First-principles data

compound	case	theory	remark	bond dissociation energy at 0 K [eV]
gas-phase dissociation GeMeBr3 → GeBr3 + CH3	-	CCSD(T)//ωB97X-D3(BJ)	not checked against measurements	3.25
gas-phase dissociation InMe(SMe) → InMe + SMe	-	CCSD(T)//ωB97X-D3(BJ)	not checked against measurements	1.52
gas-phase dissociation Si(iPr)Cl2 → Si(iPr)Cl + Cl	-	PBE0-D3(BJ)//ωB97X-D3(BJ)	not checked against measurements	3.59
gas-phase dissociation BMeF2 → BF2 + CH3	-	r²SCAN-D4//ωB97X-D3(BJ)	not checked against measurements	4.35
gas-phase dissociation Se(tBu)Cl → Se(tBu) + Cl	-	r²SCAN-D4//ωB97X-D3(BJ)	not checked against measurements	2.77
gas-phase dissociation Ru(allyl)I → RuI + allyl	-	B2GP-PLYP-D3(BJ)//ωB97X-D3(BJ)	not checked against measurements	3.28
gas-phase dissociation InH2(NEtMe) → InH(NEtMe) + H	-	B2GP-PLYP-D3(BJ)//ωB97X-D3(BJ)	not checked against measurements	2.94
gas-phase dissociation MgCl(NMe2) → Mg(NMe2) + Cl	-	r²SCAN-D4//ωB97X-D3(BJ)	not checked against measurements	4.74
the gas-phase dissociation BMe2(AsH3) → BMe2 + AsH3	-	ωB97M-V//ωB97X-D3(BJ)	not checked against measurements; the neutral has a lower form	0.43
gas-phase dissociation SiMe(CF3) → SiMe + CF3	-	r²SCAN-D4//ωB97X-D3(BJ)	not checked against measurements	2.88
unimolecular decomposition of OF2(g) to OF(g) and F(g)	-	ωB97M-V//ωB97X-D3(BJ)	not checked against measurements	1.65
gas-phase dissociation EtCpH → EtCp + H	parent molecule: 1-ethylcyclopentadiene	B2GP-PLYP-D3(BJ)//ωB97X-D3(BJ)	not checked against measurements	3.36
separation of gas-phase Mn(OH) into neutral Mn and OH fragments	-	r²SCAN-D4//ωB97X-D3(BJ)	not checked against measurements	3.80
gas-phase dissociation TaCl4(acac) → TaCl4 + acac	acac: acetylacetonato	ωB97M-V//ωB97X-D3(BJ)	not checked against measurements	4.25
the gas-phase dissociation SiClBrI2 → SiBrI2 + Cl	-	B2GP-PLYP-D3(BJ)//ωB97X-D3(BJ)	not checked against measurements	4.27
gas-phase dissociation ZnEtCl → ZnEt + Cl	-	PBE0-D3(BJ)//ωB97X-D3(BJ)	not checked against measurements	4.57
gas-phase dissociation Ni(CO)2(NCMe) → Ni(CO)(NCMe) + CO	NCMe: acetonitrile	ωB97M-V//ωB97X-D3(BJ)	not checked against measurements	1.05
the gas-phase dissociation Ni(CO)3(NCMe) → Ni(CO)3 + MeCN	NCMe: acetonitrile	B2GP-PLYP-D3(BJ)//ωB97X-D3(BJ)	not checked against measurements	1.14
the gas-phase dissociation OsF → Os + F	-	ωB97M-V//ωB97X-D3(BJ)	not checked against measurements; includes a large, rough spin-orbit shift	4.36
symmetric cleavage of gas-phase Si2H6 to give SiH3 + SiH3	-	CCSD(T)//ωB97X-D3(BJ)	not checked against measurements	3.23
unimolecular decomposition of RuH2(PF3)3(g) to RuH(PF3)3(g) and H(g)	-	PBE0-D3(BJ)//ωB97X-D3(BJ)	not checked against measurements	3.00
the gas-phase dissociation TaF4(NH2) → TaF3(NH2) + F	-	PBE0-D3(BJ)//ωB97X-D3(BJ)	not checked against measurements	6.10
unimolecular decomposition of SiCl2(NH3)(g) to SiCl(NH3)(g) and Cl(g)	-	ωB97M-V//ωB97X-D3(BJ)	not checked against measurements	4.56
gas-phase dissociation GaCl2(OSiMe3) → GaCl(OSiMe3) + Cl	-	ωB97M-V//ωB97X-D3(BJ)	not checked against measurements	4.23
gas-phase dissociation Si(NMe2)(OMe) → Si(NMe2) + OCH3	-	ωB97M-V//ωB97X-D3(BJ)	not checked against measurements	4.60
gas-phase dissociation CH2FCH=CH2 → C2H3 + CH2F	parent molecule: 3-fluoropropene	B2GP-PLYP-D3(BJ)//ωB97X-D3(BJ)	not checked against measurements	4.27
bond scission in a free WCl5(AsH3) molecule to form WCl5 and AsH3	-	B2GP-PLYP-D3(BJ)//ωB97X-D3(BJ)	not checked against measurements	0.70
gas-phase dissociation Nb(NMe2)2 → Nb(NMe2) + NMe2	-	ωB97M-V//ωB97X-D3(BJ)	not checked against measurements	3.53
gas-phase dissociation InMe(NHMe) → InMe + NHMe	-	B2GP-PLYP-D3(BJ)//ωB97X-D3(BJ)	not checked against measurements	1.30
the gas-phase dissociation RuS3 → RuS2 + S	-	B2GP-PLYP-D3(BJ)//ωB97X-D3(BJ)	not checked against measurements; a ground state's spin is unsure	4.75
gas-phase dissociation GaH2(NHtBu) → GaH(NHtBu) + H	-	CCSD(T)//ωB97X-D3(BJ)	not checked against measurements	3.49
unimolecular decomposition of SnCl3(OSiH3)(g) to SnCl2(OSiH3)(g) and Cl(g)	-	PBE0-D3(BJ)//ωB97X-D3(BJ)	not checked against measurements	3.53